First-principles data

transition-state theory on r²SCAN+rVV10 run on amorphous SiO2 with 4.1 OH/nm², reaction O-H* + Ru(tmm)(CO)3 → O-Ru(CO)3(tmm·H)* (Ru(tmm)(CO)3 = tricarbonyl(trimethylenemethane)ruthenium) at a full inhibitor layer of acetic acid (bound by AcOH + OH* → C2H3O2* + H2O; 3.4 per nm²), 10 Pa gas pressure, 1.45 nm² cell (remark: not checked against measurements; an unconfirmed saddle; one patch of a glass that a learned potential made; the product can fall back, so it assumes a further step that takes 1 s; the slab has a lower form; with estimated vibrations) finished: log10(r_net / s⁻¹) per site at 150 °C, competing reactions neglected = -24.4, log10(r_net / s⁻¹) per site at 250 °C, competing reactions neglected = -22.5, log10(r_net / s⁻¹) per site at 350 °C, competing reactions neglected = -21.2